Calculated properties

| Formula | System | Functional | Remark | Result |
|---|---|---|---|---|
| Ge(111), with one H on each top Ge atom | etch step (*Ge)3GeCl + HF(g) → (*Ge)2GeClF + *GeH (HF breaking the Ge-Ge back bond), 1.25 nm² cell | transition-state theory on r2SCAN+rVV10 | this method missed its lab check on barriers | log10 of the pseudo-first-order rate constant in s⁻¹ per free site, from the gas at 1 Torr and 25 °C -26.8; log10 of the pseudo-first-order rate constant in s⁻¹ per free site, from the gas at 1 Torr and 250 °C -14.1; log10 of the pseudo-first-order rate constant in s⁻¹ per free site, from the gas at 1 Torr and 600 °C -7.2; log10 of the kinetic constant in s⁻¹ for the adsorbed molecule passing over the barrier at 25 °C -22.1; log10 of the kinetic constant in s⁻¹ for the adsorbed molecule passing over the barrier at 250 °C -7.5; log10 of the kinetic constant in s⁻¹ for the adsorbed molecule passing over the barrier at 600 °C 0.3 |
| α-quartz SiO2(0001) with 9.7 geminal silanols per nm² | reaction O-H* + InMe3 → O-InMe2* + CH4 (first ligand exchange), 1.44 nm² cell | transition-state theory on HSE06-D3(BJ)//r2SCAN+rVV10 | r2SCAN+rVV10 missed its lab check on barriers | lg(r/s⁻¹) per free surface site, gas → TS, 1 Torr, 100 °C 2.4; lg(r/s⁻¹) per free surface site, gas → TS, 1 Torr, 200 °C 1.9; lg(r/s⁻¹) per free surface site, gas → TS, 1 Torr, 300 °C 1.6; lg(r/s⁻¹) per free surface site, gas → TS, 1 Torr, 400 °C 1.4; log10[k(100 °C)/s⁻¹], starting from the adsorbed state 5.6; log10[k(200 °C)/s⁻¹], starting from the adsorbed state 7.1 |
| H/Si(110) at a coverage of one H on every top-layer Si atom | etch step (*Si)(*SiH)2Si• + NF3(g) → (*Si)(*SiH)2SiF + NF2(g) (the dangling bond taking F from NF3), periodic slab with a lateral area of 1.25 nm² | transition-state theory on RPBE//r2SCAN+rVV10 | r2SCAN+rVV10 missed its lab check on barriers; semilocal DFT tends to lower or remove radicals' barriers | common logarithm of the rate in s⁻¹ per empty site for crossing the barrier from the gas at 1 Torr and 25 °C -0.5; common logarithm of the rate in s⁻¹ per empty site for crossing the barrier from the gas at 1 Torr and 250 °C 1.1; common logarithm of the rate in s⁻¹ per empty site for crossing the barrier from the gas at 1 Torr and 600 °C 2.2 |
| β-Si₃N₄(0001) surface with 6.0 NH₂/nm² and 6.0 NH/nm² | reaction N-Zr(NEtMe)3* + NH3 → N-Zr(NH2)(NEtMe)2* + HNEtMe (co-reactant's ligand exchange; following N-H* + Zr(NEtMe)4 → N-Zr(NEtMe)3* + HNEtMe; the grafted Zr is bonded to one NH and one NH2 of the surface), 1.50 nm² slab cell | transition-state theory on ωB97M-V//r2SCAN+rVV10 with a CCSD(T) cluster correction | r2SCAN+rVV10 missed its lab check on barriers | lg(r/s⁻¹) per free surface site, gas → TS, 1 Torr, 100 °C -2.7; lg(r/s⁻¹) per free surface site, gas → TS, 1 Torr, 200 °C -1.6; lg(r/s⁻¹) per free surface site, gas → TS, 1 Torr, 300 °C -0.8; lg(r/s⁻¹) per free surface site, gas → TS, 1 Torr, 400 °C -0.3; log10[k(100 °C)/s⁻¹], starting from the adsorbed state 0.5; log10[k(200 °C)/s⁻¹], starting from the adsorbed state 3.2 |